Calculations on the Ca–Mg complex (Ca<sub>Al</sub>–Mg<sub>Al</sub>) in α-Al<sub>2</sub>O<sub>3</sub> (#167) (charge -1, spin 1/2, about C1 symmetry, nucleus: Al with 6 O at 1.85 to 1.98 Å, 2.8 Å from the atom with the most spin) with PBEsol on HSE06 geometries yield a ²⁷Al nuclear quadrupole coupling constant (NQCC) of -2.33 MHz and a net unpaired spin inside the atomic Voronoi polyhedron of -0.003 electrons.

With r2SCAN on HSE06 geometries, we obtain for the Ti–Zr complex (Ti<sub>Al</sub>–Zr<sub>Al</sub>) in AlN (charge 0, spin 1, about Cs symmetry, nucleus: Al with 4 N at 1.83 to 1.90 Å, 3.23 Å from the atom with the most spin, mean of 2 alike) (remark: the ground state is unsure) a ²⁷Al nuclear quadrupole coupling constant (NQCC) of 3.41 MHz and a net unpaired spin inside the atomic Voronoi polyhedron of 0.014 electrons.